Calculated properties

MPB, on r²SCAN+rVV10 with the gap of HSE06 run on HgZn₂S₃ (Fdd2) finished: minimum wavelength for anomalous GVD in a waveguide = 863 nm
MPB, on r²SCAN with the gap of HSE06 run on Zn2TaN3 (Cmc21) finished: minimum wavelength for anomalous GVD in a waveguide = 595 nm
MPB, on r²SCAN with the gap of HSE06 run on SrGa₂Ge₂O₈ (P2₁/c) finished: minimum wavelength for anomalous GVD in a waveguide = 698 nm
MPB, on r²SCAN+rVV10 with the gap of HSE06 run on Cs2SiSe3 (C2/m) finished: minimum wavelength for anomalous GVD in a waveguide = 804 nm
MPB, on r²SCAN with the gap of HSE06 run on LaSiTe₃ (P2₁/c) finished: minimum wavelength for anomalous GVD in a waveguide = 777 nm
MPB, on r²SCAN with the gap of HSE06 run on orthorhombic yttrium tungstate (Pbcn) finished: minimum wavelength for anomalous GVD in a waveguide = 767 nm
MPB, on r²SCAN with the gap of HSE06 run on GaAsS₃ (Cmc2₁) (remark: the shortest wavelength that was tried) finished: minimum wavelength for anomalous GVD in a waveguide = 1052 nm
MPB, on r²SCAN with the gap of HSE06 run on NaSr₂LaTi₄O₁₂ (P-42m) finished: minimum wavelength for anomalous GVD in a waveguide = 684 nm
MPB, on r²SCAN+rVV10 with the gap of HSE06 run on Mg₃Al₂S₆ (R3) finished: minimum wavelength for anomalous GVD in a waveguide = 702 nm
MPB, on r²SCAN with the gap of HSE06 run on BaLaGa₃O₇ (Cmm2) finished: minimum wavelength for anomalous GVD in a waveguide = 626 nm
MPB, on r²SCAN+rVV10 with the gap of HSE06 run on ordered CdTe₀.₇₅Se₀.₂₅ (P-43m) finished: minimum wavelength for anomalous GVD in a waveguide = 1148 nm
MPB, on r²SCAN with the gap of HSE06 run on Mg₂CdTe₃ (Cmc2₁) finished: minimum wavelength for anomalous GVD in a waveguide = 834 nm
MPB, on r²SCAN+rVV10 with the gap of G₀W₀@r²SCAN run on Zn₄TeSe₂S (I-42m), gap: G0W0 finished: minimum wavelength for anomalous GVD in a waveguide = 708 nm
MPB, on r²SCAN with the gap of HSE06 run on K₄Ta₃NbO₁₂ (R-3m) finished: minimum wavelength for anomalous GVD in a waveguide = 718 nm
MPB, on r²SCAN+rVV10 with the gap of HSE06 run on YSb₃Te₆ (P2₁/m) (remark: the shortest wavelength that was tried) finished: minimum wavelength for anomalous GVD in a waveguide = 1976 nm
MPB, on r²SCAN+rVV10 with the gap of HSE06 run on K₂In₂Te₃ (C2/m) finished: minimum wavelength for anomalous GVD in a waveguide = 944 nm
MPB, on r²SCAN with the gap of HSE06 run on double perovskite Ba₂LuNbO₆ finished: minimum wavelength for anomalous GVD in a waveguide = 622 nm
MPB, on r²SCAN with the gap of HSE06 run on Sr₂YTaO₆ (strontium yttrium tantalate) (Fm-3m) finished: minimum wavelength for anomalous GVD in a waveguide = 618 nm
MPB, on r²SCAN with the gap of HSE06 run on CuGa3As2Te2 (P-4m2) (remark: the shortest wavelength that was tried) finished: minimum wavelength for anomalous GVD in a waveguide = 1630 nm
MPB, on r²SCAN with the gap of HSE06 run on TiSnO4 (Cmmm) finished: minimum wavelength for anomalous GVD in a waveguide = 643 nm
MPB, on r²SCAN+rVV10 with the gap of HSE06 run on CuIn₅Te₈ (C2) finished: minimum wavelength for anomalous GVD in a waveguide = 1450 nm
MPB, on r²SCAN+rVV10 with the gap of HSE06 run on MgCdGe2As4 (I-4) finished: minimum wavelength for anomalous GVD in a waveguide = 1253 nm
MPB, on r²SCAN with the gap of HSE06 run on Ba₃SnO₅ (I4/mcm) finished: minimum wavelength for anomalous GVD in a waveguide = 674 nm
MPB, on r²SCAN with the gap of HSE06 run on NaTaN2 (R-3m) finished: minimum wavelength for anomalous GVD in a waveguide = 713 nm